Calculated properties

At the r2SCAN level, Si: silicon with 2 C and 1 Ni added, and 1 Si removed, structure 9525a4 shows an energy referenced to the starting point of -0.71 eV.